Simulation summary

PBEsol gives AgInPI (R3m) (constrained to the NaInPI lattice) a density of states within about 0.2 eV of the Fermi level of 0.269 states/eV per atom and a mean Fermi velocity of 5.579 10⁵ m/s.
PBEsol predicts that Al<sub>2</sub>NP (P3m1) (ε<sub>biax</sub> = +2% in the (0001) plane) (remark: without LO-TO splitting) has a top optical phonon of 645 cm-1.
PBEsol gives Ti<sub>2</sub>SiGe (P2/m) (ε<sub>biax</sub> = +3% in the (001) plane) a volume of 15.4 Å³/atom.
SCAN gives Ge<sub>3</sub>Si<sub>3</sub>N<sub>8</sub> (Pm) (ε<sub>biax</sub> = +1.5% in the (001) plane) a mean electron mass of 0.34 m_e.
PBE gives In<sub>2</sub>GaP<sub>3</sub> (I-4m2) an energy of formation of -0.27 eV/atom.
PBEsol gives zinc-blende gallium phosphide (F-43m) a bulk modulus of 85 GPa. As measured, it has a bulk modulus of 88 GPa (293 K).
PBE predicts that zinc-blende gallium antimonide (F-43m) (ε<sub>biax</sub> = -4.5% in the (111) plane) has a lattice constant a of 6.076 Å, a density of 5.688 g/cm³, a mean distance to the nearest neighbour of 2.617 Å, a shortest distance from Ga to its first shell of neighbours of 2.617 Å, a longest distance from Ga to its first shell of neighbours of 2.677 Å and a strain normal to the (111) plane of 2.165 %. Experimentally, unstrained GaSb (F-43m) has a = 6.094 Å (300 K) and a density of 5.619 g/cm³ (single crystal, 293 K).
PBEsol predicts that Mn<sub>3</sub>Cu<sub>3</sub>Sn<sub>2</sub> (P4mm) has an energy of formation of 0.10 eV/atom.
PBEsol gives SnWO5 (Pm) (+1.5% biaxial strain in the (001) plane) a volume of 14.0 Å³/atom.
r²SCAN gives AlBN2 (R3m) a volume of 8.2 Å³/atom.
PBEsol gives Ti<sub>2</sub>Nb<sub>3</sub>CrN<sub>6</sub> (P3m1) (uniaxial [11-20] strain of +1%) a mean transverse strain of -0.288 %.
PBEsol gives Ga<sub>4</sub>Al<sub>2</sub>P<sub>3</sub>As<sub>3</sub> (P3m1) (uniaxial [11-20] strain of +0.5%) a hole mass (harmonic mean over directions) of 0.230 m_e, an energy relative to the unstrained cell of 0.171 meV/atom and a uniaxial stress, positive in tension of 0.603 GPa.